Calculated properties

LDA predicts that vacancy-containing ZrO<sub>2</sub>, antipolar o-phase (Pbca), 1.56% of O lattice sites unoccupied without compensation (clamped to the polar phase's (001) plane at +2% biaxial strain, in its own lowest orientation, Zr32O63 cell) (remark: not checked against measurements) has an energy relative to the polar Pca21 film of -20.2 meV per formula unit.
r²SCAN+rVV10 predicts that polar orthorhombic (Pca21) HfO2 with Gd on 6.25% of the cation sites and compensating vacancies on 1.56% of the O sites (clamped to the polar phase's (111) plane at -2% biaxial strain, in its own lowest orientation, one quasi-random Hf30Gd2O63 cell) (remark: not checked against measurements) has an energy relative to the polar Pca21 film of -0.5 meV per formula unit.
PBEsol predicts that polar orthorhombic (Pca21) HfO2 with Y on 6.25% of the cation sites and compensating vacancies on 1.56% of the O sites (clamped to the polar phase's (111) plane at +3% biaxial strain, in its own lowest orientation, one quasi-random Hf30Y2O63 cell) (remark: not checked against measurements) has an energy relative to the polar Pca21 film of 0.0 meV per formula unit.
LDA predicts that vacancy-compensated Be-doped ZrO<sub>2</sub> in the antipolar Pbca structure, 3.12% Be on cation sites, 1.56% V_O on O sites (clamped to the polar phase's (001) plane at +2% biaxial strain, in its own lowest orientation, one quasi-random Zr31BeO63 cell) (remark: not checked against measurements) has an energy relative to the polar Pca21 film of -21.6 meV per formula unit.
r²SCAN+rVV10 gives Ba-doped monoclinic ZrO<sub>2</sub> (P21/c) with Ba on 6.25% of cation sites and charge-compensating vacancies on 3.12% of O sites (clamped to the polar phase's (001) plane at +2% biaxial strain, in its own lowest orientation, one quasi-random Zr30Ba2O62 cell) (remark: not checked against measurements) an energy relative to the polar Pca21 film of -19.9 meV per formula unit.
HSE06 on r²SCAN+rVV10 geometries predicts that Ba-doped monoclinic Hf<sub>0.5</sub>Zr<sub>0.5</sub>O<sub>2</sub> (P21/c) with Ba on 3.12% of cation sites and charge-compensating vacancies on 1.56% of O sites (clamped to the polar phase's (001) plane at +3% biaxial strain, in its own lowest orientation, one quasi-random Zr16Hf15BaO63 cell) (remark: not checked against measurements) has an energy relative to the polar Pca21 film of -102.2 meV per formula unit.
PBEsol gives vacancy-compensated Mg-doped Hf<sub>0.5</sub>Zr<sub>0.5</sub>O<sub>2</sub> in the antipolar Pbca structure, 6.25% Mg on cation sites, 3.12% V_O on O sites (clamped to the polar phase's (111) plane at 0% biaxial strain, in its own lowest orientation, one quasi-random Hf15Zr15Mg2O62 cell) (remark: not checked against measurements) an energy relative to the polar Pca21 film of -10.8 meV per formula unit.
r²SCAN+rVV10 predicts that polar orthorhombic (Pca21) ZrO2 with Ti on 12.5% of the cation sites (clamped to the polar phase's (111) plane at +2% biaxial strain, in its own lowest orientation, one quasi-random Zr28Ti4O64 cell) (remark: not checked against measurements; the polar phase is strongly distorted; the best-oriented polar phase is strongly distorted) has an energy relative to the polar Pca21 film of 0.0 meV per formula unit.